1. tetragonal Ir₂Zr(001) slab (I4₁/amd), 18.5-Å-thick slab: HISS E_vac − EF 4.68 eV
2. Al₂LaY₄, thin (112̄0)-oriented layer, roughly 8 angstroms thick, using the ordered phase's crystallographic axes, outermost aluminum atoms replaced by gallium: HSE06 E_vac − EF 3.37 eV
3. cubic Cu₂InMn(110) slab (Fm3̄m), 6.5-Å-thick slab: PBEsol E_vac − EF 4.58 eV
4. trigonal CuNiSn₂(112̄0) slab (P3̄m1), 8.0-Å-thick slab: SCAN+rVV10 E_vac − EF 4.67 eV
5. trigonal CoPdSb₂(101̄0) slab (P3̄m1), 10.3-Å-thick slab: PBEsol E_vac − EF 4.65 eV
6. SeTe₃W₂, Cl substituting for Te (site 1 of 3) in a sheet, 1 in every 18 substituted: r²SCAN+rVV10 (remark: doubtful) E_vac − EF 3.49 eV
7. Rh2NiZn3 (P-3m1), (10-10) surface, 7.2 Å film: HSE12s E_vac − EF 4.54 eV
8. D019 Ir₃W(101̄1) slab, 12.9-Å-thick slab: r2SCAN E_vac − EF 4.88 eV